Computed values

Q: What does r2SCAN give for La3PdPt2 (space group R-3c)?
A: The La-5d N(EF) per eV per La atom is 0.77, the La-4f N(EF) per eV per La atom is 0.071, the Pd-4d N(EF) per eV per Pd atom is 0.076 and the Pt-5d N(EF) per eV per Pt atom is 0.074.

Q: What does r2SCAN give for Ta5Ga2Sn (space group I4/mcm)?
A: The Ta-5d N(EF) per eV per Ta atom is 0.59, the Ga-4s N(EF) per eV per Ga atom is 0.010, the Ga-4p N(EF) per eV per Ga atom is 0.12, the Sn-5s N(EF) per eV per Sn atom is 0.011 and the Sn-5p N(EF) per eV per Sn atom is 0.077.

Q: What does r2SCAN give for hexagonal SrIr2Zn3 (space group P6/mmm)?
A: The Sr-4d N(EF) per eV per Sr atom is 0.27, the Ir-5d N(EF) per eV per Ir atom is 0.59 and the Zn-3d N(EF) per eV per Zn atom is 0.012.

Task: estimate the r2SCAN result for hexagonal Yb3AuIn3Ge2 (space group P-62m).
Answer: Yb-5d N(EF) per eV per Yb atom 0.18, Yb-4f N(EF) per eV per Yb atom 0.54, Au-5d N(EF) per eV per Au atom 0.084, In-5s N(EF) per eV per In atom 0.098, In-5p N(EF) per eV per In atom 0.15 and Ge-4s N(EF) per eV per Ge atom 0.059

Q: What does r2SCAN give for SrMgCu2Si2 (space group P-3m1)?
A: The Sr-4d N(EF) per eV per Sr atom is 0.53, the Cu-3d N(EF) per eV per Cu atom is 0.14 and the Si-3p N(EF) per eV per Si atom is 0.62.

Task: estimate the r2SCAN result for Ba6Ga5N (space group R-3c).
Answer: Ba-5d N(EF) per eV per Ba atom 0.64, Ga-4s N(EF) per eV per Ga atom 0.014, Ga-4p N(EF) per eV per Ga atom 0.42 and N-2p N(EF) per eV per N atom 0.092

Q: What does r2SCAN give for BaPdPtGa5 (space group Imm2)?
A: The Ba-5d N(EF) per eV per Ba atom is 0.25, the Pd-4d N(EF) per eV per Pd atom is 0.15, the Pt-5d N(EF) per eV per Pt atom is 0.20, the Ga-4s N(EF) per eV per Ga atom is 0.048 and the Ga-4p N(EF) per eV per Ga atom is 0.25.

Task: estimate the r2SCAN result for monoclinic Zr3Pd2Pt (space group P21/m).
Answer: Zr-4d N(EF) per eV per Zr atom 0.94, Pd-4d N(EF) per eV per Pd atom 0.16 and Pt-5d N(EF) per eV per Pt atom 0.14

Q: What does r2SCAN give for triclinic Ag3Au5 (space group P-1)?
A: The Ag-4d N(EF) per eV per Ag atom is 0.044 and the Au-5d N(EF) per eV per Au atom is 0.073.

Q: What does r2SCAN give for orthorhombic Ni2Pd4As3 (space group Amm2)?
A: The Ni-3d N(EF) per eV per Ni atom is 0.76, the Pd-4d N(EF) per eV per Pd atom is 0.41, the As-4s N(EF) per eV per As atom is 0.13 and the As-4p N(EF) per eV per As atom is 0.50.

Task: estimate the r2SCAN+rVV10 result for Sr2IrBiN (space group P4/mmm).
Answer: Sr-4d N(EF) per eV per Sr atom 0.15, Ir-5d N(EF) per eV per Ir atom 0.61, Bi-6s N(EF) per eV per Bi atom 0.027, Bi-6p N(EF) per eV per Bi atom 0.83 and N-2p N(EF) per eV per N atom 0.26

Q: What does r2SCAN give for tetragonal Ba2Pt4Sn3As (space group P-4m2)?
A: The Ba-5d N(EF) per eV per Ba atom is 0.51, the Pt-5d N(EF) per eV per Pt atom is 0.32, the Sn-5s N(EF) per eV per Sn atom is 0.056, the Sn-5p N(EF) per eV per Sn atom is 0.63, the As-4s N(EF) per eV per As atom is 0.032 and the As-4p N(EF) per eV per As atom is 0.27.